## AgFe(SO4)2 [C2/m]
r²SCAN+U results
remark: without LO-TO splitting
highest zone-center phonon frequency: 1261 cm-1

## GdNi2Sn2 [P4/nmm]
r²SCAN results
remark: has imaginary modes; without LO-TO splitting
highest zone-center phonon frequency: 248 cm-1

## Cu2HgSnSe2S2 [Fmm2]
r²SCAN results
remark: without LO-TO splitting
highest zone-center phonon frequency: 312 cm-1

## Zr5GaSn3 [P63/mcm]
r²SCAN results
remark: without LO-TO splitting
highest zone-center phonon frequency: 247 cm-1

## Ho2CuB4O10 [P21/c]
r²SCAN results
remark: without LO-TO splitting
highest zone-center phonon frequency: 1121 cm-1

## Mg6Ni16As7 [Fm-3m]
r²SCAN results
remark: without LO-TO splitting
highest zone-center phonon frequency: 306 cm-1

## Rb4As2S5 [Cm]
r²SCAN+rVV10 results
remark: has imaginary modes; without LO-TO splitting
highest zone-center phonon frequency: 399 cm-1

## Ba3UN4 [Fmm2]
r²SCAN results
remark: without LO-TO splitting
highest zone-center phonon frequency: 648 cm-1